Computed values

K3Pu2S6Ti [C2/m] by r2SCAN meta-GGA => average net Bader charge per K atom 0.80 e, average net Bader charge per Pu atom 1.81 e, average net Bader charge per Ti atom 1.74 e, average net Bader charge per S atom -1.30 e
LiLa3SiS7 [P63] by r2SCAN meta-GGA => average net Bader charge per Li atom 0.89 e, average net Bader charge per La atom 1.96 e, average net Bader charge per Si atom 2.72 e, average net Bader charge per S atom -1.35 e
NiSn3Y [I4mm] by r2SCAN meta-GGA => average net Bader charge per Y atom 1.63 e, average net Bader charge per Ni atom -0.62 e, average net Bader charge per Sn atom -0.34 e
Ac2F8Ra [C2/m] by r2SCAN meta-GGA => average net Bader charge per Ra atom 1.79 e, average net Bader charge per Ac atom 2.48 e, average net Bader charge per F atom -0.84 e